DFT results

## adsorbate-free CoSi2(111) cut to expose an intact Si-Co-Si sandwich layer, N atom (in C6H18N3Sn; bonded to 2 C and Sn, and to Si of the surface; one of 2 alike) of reacted Sn(NMe2)4 (split into C6H18N3Sn (on Co and Si) and C2H6N (on Si)), coverage 0.91 per nm²
PBEsol ΔSCF on r²SCAN+rVV10 geometries results
remark: its lab check passed, but had no case like this; other products may be lower
N 1s BE (vs. EF, one-point calibration to experiment): 399.03 eV

## GaN, Pt_i center
DD-RSH-CAM results
nearest-neighbour Pt–N distance, charge state +4: 2.05 Å
nearest-neighbour Pt–N distance, charge state +2: 1.79 Å
nearest-neighbour Pt–N distance, charge state +1: 1.89 Å
nearest-neighbour Pt–N distance, charge state 0: 1.97 Å

## In-Ga-O in the amorphous phase (In:Ga at. ratio 2:1), O atom (neighbours Ga at 1.86 Å (which has 4 O), Ga at 1.91 Å (5 O), In at 2.32 Å (6 O); 2.77 Å from the defect) at an O vacancy (charge +1; the missing O was bonded to 2 In and 2 Ga; nearest metals Ga at 1.8 Å, Ga at 1.9 Å, In at 2.6 Å, In at 2.9 Å and Ga at 3.4 Å)
HSE06 on r²SCAN geometries results
remark: a learned potential made the glass; this form is never the stable one in HSE06
spin-up minus spin-down s-electron count in the atomic PAW sphere: 0.004 electrons
l = 1 projected spin population in the atom's PAW augmentation sphere: 0.048 electrons

## β-N4Si3 [P63/m], O_i center, charge -2, no free-carrier scattering, 1e20 defects/cm³
r²SCAN + T-matrix and Boltzmann transport results
remark: this method missed its lab check on dopants that give free carriers; the defect's scattering is probably a little low; this method makes the pure crystal's conductivity far too high
avg. phonon-defect relaxation rate 1/τ_def (f = 2 THz): 0.38 ns⁻¹
avg. phonon-defect relaxation rate 1/τ_def (f = 3 THz): 5.0 ns⁻¹
avg. phonon-defect relaxation rate 1/τ_def (f = 4 THz): 7.8 ns⁻¹
avg. phonon-defect relaxation rate 1/τ_def (f = 6 THz): 130 ns⁻¹
avg. phonon-defect relaxation rate 1/τ_def (f = 8 THz): 130 ns⁻¹
avg. phonon-defect relaxation rate 1/τ_def (f = 12 THz): 130 ns⁻¹

## Si, Sb_Si center, in its lowest form at each charge
DFT (r2SCAN) results
isotropic elastic dipole in charge state +1 with the Fermi level at the VBM (positive for lattice expansion): 7.3 eV

## regular Si-Si bond with added 2 F near the interface of nitrided SiO2 on Si(001), 1.2 Å into the Si from interface 1
DFT (r2SCAN) results
remark: one site in one model; not checked against measurements
passivation energy E_pass vs. molecular F2 (EF = Ev + Eg/2 of Si, exothermic if negative): -7.92 eV
passivation reaction energy (negative if exothermic) from 2 HF, releasing H2 (Fermi level at mid-gap of Si): -2.29 eV

## zinc-blende BP [F-43m], O_P center
r²SCAN with HSE06 band edges results
remark: such peaks were too low in GaN; this method missed its lab check on levels
vertical emission energy for radiative electron capture by the +1 state: 1.09 eV

## NbPRh [Pnma], r2SCAN structure, axes b < a < c
r²SCAN + Boltzmann transport with a constant mean free path results
remark: this method missed its lab check
apparent carrier density 1/(e·abs(⟨RH⟩)) at 295 K: 2.35 ×10²² cm⁻³
Hall mobility per nm of mean free path at 295 K: 1.63 cm² V⁻¹ s⁻¹

## gas-phase reaction MoCl5 → MoCl4 + Cl
a collision-limit estimate on ωB97M(2)//PBE0-D3(BJ) results
remark: not checked against measurements
log10 of the upper limit to the high-pressure-limit rate constant (s⁻¹) at 200 °C: -3.6
log10 of the upper limit to the high-pressure-limit rate constant (s⁻¹) at 300 °C: -0.1
log10 of the upper limit to the high-pressure-limit rate constant (s⁻¹) at 400 °C: 2.4

## Si0.5Ge0.5(100), with OH on each dimer's Si and H on its Ge, on alternate sides of the row, surface Si atom (bonded to 3 Ge, and to O of the adsorbate; 2.8 Å below the adsorbate-free surface's top heavy atom) beside reacted H2O2 (split into O (on Si), OH (on Si) and H2O (with OH from the slab, with no bond to the surface)), coverage 0.82 per nm²
HSE06 ΔSCF on r²SCAN+rVV10 geometries results
remark: one random arrangement of the alloy; other products may be lower
Si 2p3/2 XPS peak position on a binding-energy scale zeroed at the adsorbate-free surface's vacuum level and calibrated with one measured line: 104.62 eV
Si 2p3/2 chemical shift referenced to the substrate's own Si 2p3/2 line: 0.89 eV

## PF3 adsorbed on Mo/N-terminated β-Mo2N(001)
detailed balance with unit sticking on RPBE//rev-vdW-DF2 results
remark: the same calculation in rev-vdW-DF2 missed its lab check on binding energies; some starts fell apart, so it may be short-lived
log10(k_des/s⁻¹) at 200 °C: 9.0
log10(k_des/s⁻¹) at 300 °C: 10.3
log10(k_des/s⁻¹) at 400 °C: 11.1

## gas-phase reaction BH2(NMe2) → BH + HNMe2
PBE0-D3(BJ) results
imaginary frequency of the transition state (absolute value): 1415 cm^-1
B-H distance of the breaking bond at the TS: 1.466 Å
B-N distance of the breaking bond at the TS: 1.522 Å
dTS(N-H), forming bond: 1.178 Å

## SiBr4 adsorbed on Si-terminated TiSi(210) (axes b < c < a)
optB88-vdW//rev-vdW-DF2 results
remark: the same calculation in rev-vdW-DF2 missed its lab check on binding energies
ΔG_ads (harmonic approximation, 200 °C, 10 Pa): 0.38 eV
ΔG_ads (harmonic approximation, 300 °C, 10 Pa): 0.63 eV
ΔG_ads (harmonic approximation, 400 °C, 10 Pa): 0.88 eV

## InGaZnO4 [P2/m], W on In's site next to interstitial F, with its cations ordered, in its lowest form at each charge
DFT (r2SCAN) results
remark: the supercell may bias an open shell's anisotropy; not checked against measurements
lowest diagonal component of the elastic dipole tensor in its principal axes, for charge state +1 and a Fermi level at the valence band edge (positive if it swells the crystal): 4.5 eV
intermediate principal value of the elastic dipole tensor (positive = expansive) for charge state +1, Fermi level at the VBM: 4.8 eV
highest principal component of the elastic dipole tensor, P_max (charge state +1, Fermi level at the valence band maximum, positive for expansion of the host): 13.6 eV

## B-doped wurtzite Al0.67Sc0.33N with B on 16.7% of cation sites, (0001) film at -3% biaxial strain, one quasi-random Al24Sc16B8N48 cell
DFT (r2SCAN) results
remark: not checked against measurements
static dielectric constant perpendicular to c at fixed strain: 11.03
ε∥(0) for E ∥ c at fixed strain: 15.85

## dissociation of SiH2OC(CH3)(CHC(CH3)(O))* into acac* and SiH2* on Ru/Si-terminated RuSi(110) (CsCl structure), acac: acetylacetonate
RPBE//rev-vdW-DF2 results
remark: not checked against measurements
ΔE of reaction with adsorbates at infinite separation: 0.41 eV

## wurtzite AlN [P63mc], N on Al's site, net spin 1 μB at charge +1 and 0 μB at charge 0
DFT (r2SCAN) results
remark: the carrier changes its orbital on the way; one vibration describes it poorly; such barriers missed their lab check, and real ones can be far lower
Marcus activation energy for hole capture by the defect in charge state 0: 0.07 eV

## Ga-doped wurtzite Al0.75Sc0.25N with Ga on 33.3% of cation sites, stress-free, one quasi-random Al20Ga16Sc12N48 cell
DFT (LDA) results
open-circuit longitudinal sound velocity along the c axis: 8.15 km/s

## MgO, C_O center, charge -1, spin 1/2, about D3d symmetry, nucleus: O with 6 Mg at 2.10 to 2.11 Å, 5.95 Å from the atom with the most spin, mean of 6 alike
PBEsol on HSE06 geometries results
Fermi contact hyperfine coupling a_iso of ¹⁷O: -0.51 MHz
¹⁷O anisotropic hfi parameter (A∥ − a)/2: -0.25 MHz
¹⁷O quadrupole coupling constant: 0.09 MHz
Voronoi atomic spin population ρ: 0.001 electrons

## the gas-phase dissociation HfF2Cl → HfFCl + F
B2GP-PLYP-D3(BJ)//ωB97X-D3(BJ) results
remark: not checked against measurements
BDE(0 K): 6.79 eV

## reaction of HBr with In(OH)2(H2O)–PH2 (model compound for InP) that cleaves the In–P linkage in aqueous solution, 3 further explicit waters, etchant at 1 mol/L, its parts already together, a path on which the metal first binds the new group
ωB97M-V/C-PCM//B3LYP-D4 results
remark: this method missed its lab check; the change with temperature is unreliable; a lower path may exist; the metal has fewer neighbors than in many solids, so may react far more easily than its film; the metal may hold too few waters; ωB97M-V's barriers on metals are below measured ones
log10 k (Eyring, per bond, k in s⁻¹, 80 °C, 1 M preassociated etchant): -7.0

## TaC [Fm-3m], Ag migration by the vacancy mechanism, on C's site, paired with a vacancy of C
optB86b-vdW on r²SCAN geometries results
remark: not checked against measurements; activation energies built on it missed their lab check
migration energy for three-dimensional diffusion: 3.29 eV
highest saddle-point energy for solute jumps, relative to the most stable solute–vacancy pair: 3.14 eV

## In-Zn-O in the amorphous phase (In:Zn at. ratio 1:3), O atom (neighbours Zn at 1.96 Å (which has 4 O), In at 2.18 Å (6 O), In at 2.26 Å (6 O), In at 2.38 Å (6 O); 3.27 Å from the defect) at an O vacancy (charge 0; the missing O was bonded to 1 In and 3 Zn; nearest metals Zn at 1.8 Å, Zn at 1.8 Å, Zn at 1.8 Å, In at 2.2 Å and Zn at 3.1 Å), 1 eV broadening, energy scale calibrated to ZnO's measured peak
r²SCAN with half a core hole results
remark: not checked against measurements; a learned potential made the glass; includes a lasting rearrangement of the glass
peak absorption cross section at the oxygen K edge (1st peak out of 2): 0.87 Mb
cross section at the 2nd of 2 maxima in the O K-edge NEXAFS: 1.10 Mb

## Al2MgO4 spinel, Cu_Al center
G0W0 from r²SCAN + r²SCAN relaxation energies results
remark: less sure for a partly filled d or f shell; the carriers may be the host's own; a charge may not be stable; the host's gap may be too narrow; a doubtful quasiparticle; not converged with the cell's size; not checked against measurements
(+2/+1) defect level above the top of the valence band: 0.69 eV